crystal & symmetry & system & functional & result \\
\hline
MoTlCl6 & Cm & - & HSE06 & calculated min. direct gap 1.49 eV; mass density 3.32 g cm⁻³ \\
PdLiF3 & R3c & - & BEEF-vdW & mean atomic volume 13 A^3/atom \\
Pd2RuV & P4/mmm & - & r2SCAN & mean atomic volume 14 A^3/atom \\
PdGeF8 & C2 & compare: mixture & BEEF-vdW & formation energy calculated with the BEEF-vdW functional -1.774 eV atom⁻¹; BEEF-vdW ensemble standard deviation of the formation energy 0.185 eV atom⁻¹; ensemble spread of the energy of decomposition into competing phases 38 meV atom⁻¹; fraction of the ensemble in which it is lower in energy than the mixture of competing phases 3 % \\